{"compound": "gaseous TeBr2", "system": "name: tellurium dibromide", "method": "r2SCAN-D4//ωB97X-D3(BJ)", "remark": "not checked against measurements", "vertical ionization potential [eV]": 8.36, "adiabatic ionisation energy [eV]": 8.37, "vertical electron affinity EA_v [eV]": 1.22, "AEA [eV]": 2.86, "VDE (anion) [eV]": 3.41}
{"compound": "the reaction Rh(MeCp)(chd)* + O* → Rh(cyclo[C(CH2)CHCHCHCH])(chd)* + OH* on Rh(211)", "system": "chd: 1,3-cyclohexadiene", "method": "harmonic transition-state theory on r2SCAN+rVV10//rev-vdW-DF2", "remark": "the same calculation in rev-vdW-DF2 missed its lab check on barriers; a bond is so stretched that an adsorbate may be little more than its pieces; the slab's lower magnetic state isn't used", "common logarithm of the rate constant of the back reaction in s⁻¹ per site, at 300 °C and unit coverages": -11.0}
{"compound": "gaseous AsHI", "system": "name: hydridoiodoarsenic", "method": "ωB97X-D3(BJ)", "As-H internuclear distance [Å]": 1.521, "As-I internuclear distance [Å]": 2.491, "θ(H–As–I) [deg]": 93}
{"compound": "bare monoclinic HfO2(001)", "system": "ordered monolayer of the phosphonic acid C6H7O3P (R-PO(OH)2 → RPO3H* + H*, R = phenyl, H* on a surface anion)", "method": "rev-vdW-DF2", "remark": "not checked against measurements; a small difference, which magnifies errors; at one density or more, includes a rearrangement of the surface; at one density or more, protons moved, so the layer isn't quite the equation's product", "ΔE per added molecule (2.53 → 3.79 molecules/nm², ΔE < 0 favorable) [eV]": -2.9}
{"compound": "aqueous cleavage of the Si-H bond of Si(SiH3)(CH3)(OH)-H (a cluster model of silicon with carbon) by water", "system": "3 further explicit waters, in pure water, associative path", "method": "DLPNO-CCSD(T)/CBS//B3LYP-D4 plus ωB97M-V/SMD solvation", "remark": "this method missed its lab check; the change with temperature is unreliable", "base-10 logarithm of the per-bond Eyring rate (s⁻¹) in neat water at 80 °C": -8.4, "base-10 logarithm of the per-bond Eyring rate (s⁻¹) in neat water at 160 °C": -6.1}
{"compound": "pair of neutral N and Tc atoms in vacuum", "system": "lowest electronic state found, relative to the separate atoms", "method": "scalar-relativistic r2SCAN", "remark": "not checked against measurements; r2SCAN's free Tc atom has a configuration that isn't the lowest in CCSD(T)", "interatomic potential at 1.3 Å [eV]": -0.928, "interatomic potential at 1.4 Å [eV]": -3.666}
{"compound": "gas-phase dissociation TeH(OMe) → TeH + OCH3", "method": "ωB97M-V//ωB97X-D3(BJ)", "remark": "not checked against measurements", "bond dissociation energy (BDE) at 0 K [eV]": 1.92}
{"compound": "C–O bond cleavage in chemisorbed CO, leaving C and O adatoms on Ir(211)", "method": "harmonic transition-state theory on RPBE//rev-vdW-DF2", "log₁₀ of the forward rate constant kf (s⁻¹) at 200 °C": -14.8, "log₁₀ of the forward rate constant kf (s⁻¹) at 300 °C": -10.2, "log₁₀ of the forward rate constant kf (s⁻¹) at 400 °C": -7.0, "common logarithm of the rate constant of the back reaction in s⁻¹ per site, at 300 °C and unit coverages": 0.2, "log10 of the fraction of gas-phase collisions with the surface that lead to reaction at 300 °C": -7.6}